First-principles data

OSeTi in #87 / r²SCAN+rVV10 / total magnetic moment per atom 0.0 μB/atom
RbSbTeO6 in Imma / r²SCAN / total magnetic moment per atom 0.0 μB/atom
Ba4Bi3SiO12 in R-3 / r²SCAN / total magnetic moment per atom 0.0 μB/atom
Rb6BaHfNb6O21 in R3 / r²SCAN / total magnetic moment per atom 0.0 μB/atom
lutetium tungsten carbide LuW$_{3}$C in #123 / r²SCAN / total magnetic moment per atom 0.0 μB/atom
BaMg$_{3}$O$_{12}$TlV$_{3}$ in #74 / r²SCAN / total magnetic moment per atom 0.0 μB/atom
GeO$_{6}$Zn$_{4}$ in #122 / HSE06 / total magnetic moment per atom 0.0 μB/atom
In$_{7}$Sb$_{3}$Te$_{6}$ in #22 / HSE06 / total magnetic moment per atom 0.0 μB/atom